First-principles data

Compound  Case  Theory  Remark  Thermochemical threshold energy at 0 K [eV]
the gas-phase dissociative electron attachment e⁻ + PtH → Pt + H⁻  -  PBE0-D3(BJ)//ωB97X-D3(BJ)  not checked against measurements; a ground state's spin is unsure  2.80
gas-phase dissociative electron attachment e⁻ + SiCl3(NEt2) → SiCl3 + NEt2⁻  -  B2GP-PLYP-D3(BJ)//ωB97X-D3(BJ)  not checked against measurements  3.51
the gas-phase ion-pair formation e⁻ + MoO2(Me-amd) → MoO(Me-amd)⁺ + O⁻ + e⁻  Me-amd: N,N'-dimethylacetamidinato  ωB97M-V//ωB97X-D3(BJ)  not checked against measurements  11.50
electron-impact ion-pair formation from gas-phase SiBr3I giving SiBr2I⁺ and Br⁻  -  PBE0-D3(BJ)//ωB97X-D3(BJ)  not checked against measurements  7.89
gas-phase dissociative ionization e⁻ + InEtCl2 → InEtCl + Cl⁺ + 2 e⁻  -  ωB97M-V//ωB97X-D3(BJ)  not checked against measurements  16.92
gas-phase dissociative ionization e⁻ + SiEtF2 → SiF2 + C2H5⁺ + 2 e⁻  -  ωB97M-V//ωB97X-D3(BJ)  not checked against measurements  9.45
the gas-phase dissociative ionization e⁻ + VCl3I → VCl2I + Cl⁺ + 2 e⁻  -  ωB97M-V//ωB97X-D3(BJ)  not checked against measurements  15.85
the gas-phase dissociative electron attachment e⁻ + MgEtCl → MgCl + C2H5⁻  -  ωB97M-V//ωB97X-D3(BJ)  not checked against measurements  2.73